Computed values

With binary-encounter-Bethe (BEB) theory on Hartree-Fock orbitals with an ωB97M-V threshold, we obtain for gaseous Rh(thd) (name: (2,2,6,6-tetramethyl-3,5-heptanedionato)rhodium) (remark: not checked against measurements; a ground state's spin is unsure; spin-contaminated) a total electron-impact ionization cross section at 8 eV of 0.184 Å².

Calculations on a 6-layer stack of BN in Ab Bc Ca Ab Bc Ab stacking (sites lettered from the bottom, anions in capitals) with rev-vdW-DF2 (remark: not checked against measurements) yield a spacing between the facing atomic planes of layers 1 and 2 (from the bottom) of 3.272 Å, a spacing between the facing atomic planes of layers 2 and 3 (from the bottom) of 3.261 Å, a spacing between the facing atomic planes of layers 3 and 4 (from the bottom) of 3.260 Å, a spacing between the facing atomic planes of layers 4 and 5 (from the bottom) of 3.261 Å and a spacing between the facing atomic planes of layers 5 and 6 (from the bottom) of 3.272 Å.

With LC-ωPBE-D3(BJ)/SMD//B3LYP-D4 with no outer waters, we obtain for the aqueous conversion of [Cu(C6H5N3)2(H2O)4]²⁺ (octahedral, doublet, ligand bound by 2 ring N, protonated at ring N ×2) to [Cu(C6H5N3)2(H2O)2]²⁺ (square planar, doublet, ligand bound by 2 ring N, protonated at ring N ×2) (balanced by liquid water; ligand, in any protonation state: benzotriazole) (remark: not checked against measurements) a standard Gibbs energy change at 25 °C of 7.0 kJ/mol.

Calculations on Al0.75Sc0.25N with 2.08% of anion sites occupied by As, in the layered hexagonal form held flat (zero stress, one Al36Sc12N47As special quasirandom structure (SQS)) with r2SCAN+rVV10 yield an effective coordination number of Al of 4.4, a mean bond length of Al of 1.962 Å, an effective coordination number of Sc of 4.7, a mean bond length of Sc of 2.113 Å, an effective coordination number of N of 4.4 and a mean bond length of N of 1.992 Å.

Calculations on an O atom (neighbours Zn at 2.10 Å (which has 5 O), In at 2.19 Å (5 O), In at 2.21 Å (5 O), In at 2.48 Å (6 O), In at 2.53 Å (6 O)) in In-Ga-Zn oxide (amorphous, 2:1:3 metal atomic ratio) (defect-free, melt-quenched sample 7, broadened by 1 eV, energy scale aligned to the experimental peak of ZnO) with r2SCAN with a full core hole (remark: such values missed their lab check; a learned potential made the glass) yield an onset of the O K-edge absorption (where the cross-section reaches 0.25 Mb) of 531.65 eV, a centroid of the O K-edge absorption (over 528 to 548 eV) of 537.80 eV and a peak energy of the O K-edge absorption (the only peak) of 533.2 eV.

With r2SCAN+rVV10, we obtain for the band of the C-H stretch of CH2 bonded to C and N (the 2nd highest in wavenumber of 4 such; 3 modes per cell) at the reacting site after the step Si-H* + Hf(NEt2)4 → Si-Hf(NEt2)3* + HNEt2 on Si(100)-(2×1), with one H on each dimer atom (1.2 nm² cell) (remark: not checked against measurements; the product may have lower forms) an infrared intensity (per cell, field normal to the surface) of 38 km/mol.

Calculations on the reaction MoO2Cl2 → MoO2Cl* + Cl* (dissociative adsorption) on bare cubic TaN(100), distorted (1.54 nm² simulation cell) with RPBE//r2SCAN+rVV10 (remark: r2SCAN+rVV10 missed its lab check on barriers; its electronic state is in doubt; other bonds change too; the ideal slab's distortion is peculiar to this cell; the saddle may be that of another motion) yield an activation barrier (from the adsorbed state) of 1.00 eV, a transition-state energy (relative to the separated reactants) of -3.04 eV and a reverse barrier of 0.02 eV.

Calculations on the gas-phase reaction WBr4 + NH3 → WBr3(NH2) + HBr with PBE0-D3(BJ) (remark: not checked against measurements) yield a reaction entropy at 298 K and 1 bar of 17 J/(mol K).

Calculations on a surface Zn atom (bonded to 3 O, and to C of the adsorbate; 0.3 Å above the adsorbate-free surface's top heavy atom) beside the adsorbed product of the step GaMe3 → GaMe2* + Me* on bare wurtzite ZnO(10-10) (coverage 0.75 per nm²) with r2SCAN+rVV10 (remark: the product may have lower forms) yield a shortest bond length Zn-O of 2.04 Å, a longest bond length Zn-O of 2.09 Å and a bond length Zn-C (to the adsorbate) of 1.97 Å.

With DD-r2SCAN, we obtain for a complex of a vacancy on the O sublattice and an Y dopant on an Al site in alpha-Al2O3 (minimum-energy configuration at every charge state) (remark: not checked against measurements) a relaxation volume (charge +2, Fermi level at the valence band top) of 12.0 Å³, a relaxation volume (charge +2, Fermi level at the conduction band bottom) of 28.1 Å³, a slope of the formation energy with tensile biaxial strain in the (001) plane (charge +2, Fermi level at the valence band top) of -65 meV/%, a slope of the formation energy with tensile strain under uniaxial stress along [100] (charge +2, Fermi level at the valence band top, minimum over orientations) of -44 meV/% and a slope of the formation energy with tensile strain under uniaxial stress along [100] (charge +2, Fermi level at the valence band top, maximum over orientations) of 0 meV/%.

Calculations on a Mn dopant on a Li site in ferroelectric LiNbO3 [R3c] with r2SCAN (remark: this charge state isn't settled) yield a local moment on the Mn atom (charge +5, in its PAW sphere) of 1.96 μB, a local moment on the Mn atom (charge +4, in its PAW sphere) of 2.44 μB, a local moment on the Mn atom (charge +3, in its PAW sphere) of 2.83 μB, a local moment on the Mn atom (charge +2, in its PAW sphere) of 3.66 μB, a local moment on the Mn atom (charge +1, in its PAW sphere) of 4.41 μB and a local moment on the Mn atom (charge 0, in its PAW sphere) of 4.40 μB.

Calculations on CF3CO/Rh(100) with rev-vdW-DF2 yield a net Bader charge on the adsorbate of -0.68 e, a work function change on adsorption (one adsorbate per 1.16 nm²) of 0.37 eV and a highest harmonic wavenumber of the adsorbate of 1153 cm-1.

With r2SCAN ΔSCF on r2SCAN+rVV10 geometries, we obtain for a Cl atom (bonded to 3 La of the surface) of reacted Si2Cl6 (split into Cl4Si2 (on La and O) and 2 × Cl (on La)) on La2O3(0001) (hexagonal phase, clean surface) (surface concentration Γ = 0.83 nm⁻²) (remark: its lab check passed, but had no case like this; other products may be lower; a little less sure, as it converged slowly) a core-level Cl 2p3/2 binding energy (from the vacuum level of the adsorbate-free surface, calibrated to one measured line) of 202.43 eV.

Calculations on the gas-phase silylation Ir(cod)Cp + SiH4 → Ir(SiH3)(cod) + CpH (cod: 1,5-cyclooctadiene) with transition-state theory with Eckart tunneling on PBE0-D3(BJ)//ωB97X-D3(BJ) (remark: not checked against measurements; in ωB97M-V at 300 °C it's limited by the products' separation, so only an upper bound; a lower saddle may exist) yield a log10 of the rate constant in cm³ molecule⁻¹ s⁻¹ (100 °C, high-pressure limit) of -33.7, a log10 of the rate constant in cm³ molecule⁻¹ s⁻¹ (200 °C, high-pressure limit) of -27.9, a log10 of the rate constant in cm³ molecule⁻¹ s⁻¹ (300 °C, high-pressure limit) of -24.3 and a log10 of the rate constant in cm³ molecule⁻¹ s⁻¹ (400 °C, high-pressure limit) of -22.3.

Calculations on the elementary step SiH3N(CH3)2* → N(CH3)2* + SiH3* over the Si termination of CoSi2(111) in the presence of preadsorbed cobalt (5.4 atoms/nm²) (periodic surface cell of 1.12 square nanometres) with harmonic transition-state theory on optB88-vdW//rev-vdW-DF2 (remark: the same calculation in rev-vdW-DF2 missed its lab check on clean surfaces' barriers; may be too fast, as any rise to the separated fragments isn't counted) yield a log10 of the reaction probability per collision from the gas (300 °C) of 0.0.

Calculations on a Zn atom (bonded to 4 O at 1.95 to 2.08 Å) in amorphous gallium-zinc oxide (1:2 Ga:Zn) (quenched structure 7, no defects) with r2SCAN with semicore states (remark: such values missed their lab check; a learned potential made the glass; the sign means little, as η is near 1) yield a quadrupole coupling C_Q of ⁶⁷Zn of -14.8 MHz.